Formula; Symmetry; System; Theory; Remark; Energy of substitution [eV]
triclinic BaZnP2O7 (barium zinc diphosphate); P-1, triclinic; Rb(Ba), 1 in 4; BLYP+D3; doubtful: it includes the strain energy of another functional's geometry; 5.01
tetragonal HfRh2Ga; P4/mmm, tetragonal; Pd(Rh), 1 in 16; DFT-r2SCAN; -; 0.83
cubic HfRh3B; Pm-3m, cubic; Zr(Hf), 1 in 7; r²SCAN-L; doubtful: it includes the strain energy of another functional's geometry; 0.14
Ta5B2Ge; Fmmm; Hf substituting for Ta (4-fold site), 1 in 20; PET-MAD-S 1.6 (machine-learned potential); -; 0.68
stibnite Sb2S3; Pnma; W substituting for Sb (5-fold site), 1 in 16; DFT (LDA); doubtful: it includes the strain energy of another functional's geometry; 1.54
IrN2; P21/c; O substituting for N (site 2 of 2), 1 in 24; DFT-r2SCAN; -; -0.52
orthorhombic Mg3V2O8 (magnesium orthovanadate); Cmce, orthorhombic; Pt(V), 1 in 4; SCAN; doubtful: it includes the strain energy of another functional's geometry; 10.56
famatinite Cu3SbS4; I-42m; Ge substituting for S, 1 in 16; DFT-PBEsol; -; 1.29
NbCo3Ni3Al; Amm2; Sn substituting for Al, 1 in 4; r²SCAN+rVV10; -; 1.20
B2 VRu; -; Ag(V), 1 in 16; PET-OMat-S (machine-learned potential); -; 0.84
trigonal Sn2Si9C; P3m1, trigonal; Ga(Si) (site 6 of 9), 1 in 27; MACE-MPA-0 (machine-learned potential); -; 0.31
orthorhombic Hg4SSe3; Pmn2_1, orthorhombic; Cl(Se) (site 1 of 2), 1 in 12; r²SCAN+D3(BJ); -; -0.24
hexagonal ScNi6Ge4; P-6m2, hexagonal; Sn(Ge) (9-fold site), 1 in 12; DFT-HSE06; doubtful: it includes the strain energy of another functional's geometry; 1.03
pyrochlore-type indium pyrosilicate; -; Te(In), 1 in 8; DFT-HSE06; doubtful: it includes the strain energy of another functional's geometry; 5.59
La2Pd4GaAs3; C222; Ag substituting for Pd (site 3 of 3), 1 in 12; PET-OMAD-S (machine-learned potential); -; 1.27
orthorhombic V4GaC2; Cmcm, orthorhombic; Cd(Ga), 1 in 6; SevenNet-l3i5 (machine-learned potential); -; 1.78
monoclinic ScHfZr2N; P2/m, monoclinic; W(Sc), 1 in 6; MACE-MPA-0 (machine-learned potential); -; 0.87
monoclinic Mg2Pb2S3Se; Pm, monoclinic; Br(S) (site 3 of 3), 1 in 12; PET-MAD-S 1.6 (machine-learned potential); -; 0.41
monoclinic HfSi2 (hafnium disilicide); C2/c, monoclinic; Ga(Si) (next to 4 Hf and 4 Si), 1 in 20; PET-OMat-S (machine-learned potential); -; 0.15
trigonal SrRu2O6; P-31m, trigonal; Cl(O), 1 in 18; DFT-PBEsol; doubtful: the cells may differ in a second way, such as a distortion that only some of them made, so their differences needn't come from the stated change; 1.01
Sc2Si3; Fdd2; Lu substituting for Sc, 1 in 12; DFT-HSE06; -; 0.19
monoclinic Sn3Si13; Pm, monoclinic; Bi(Sn) (site 2 of 3), 1 in 6; DFT (LDA); doubtful: it includes the strain energy of another functional's geometry; 0.86
tetragonal Mo2RhCo; P4/mmm, tetragonal; W(Mo), 1 in 16; DFT-PBEsol; -; 0.02
monoclinic Mg3HfIn4; C2/m, monoclinic; Pb(Mg) (next to 4 Hf and 8 In), 1 in 12; DFT-PBEsol; -; 0.58